DFT results

1. InLa7 (Fm-3m, no. 225), Pb(In) center, 1-in-4 replacement: optB88-vdW density of states N(E) averaged over approximately EF ± 0.4 eV 1.533 states/eV per atom